First-principles data

the nitrogen-on-oxygen substitutional defect in amorphous indium-gallium-zinc oxide (In:Ga:Zn molar ratio of 1:1:4) (at an O site originally bonded to Ga at 1.82 Å, Zn at 1.90 Å, Zn at 1.94 Å) was studied in DD-PBE0 (remark: a learned potential made the glass; not checked against measurements, and a related check on crystals missed; one site in one model), where its transition level below conduction band (+1/-1) equals 1.08 eV and its transition level above valence band (+1/-1) equals 2.21 eV.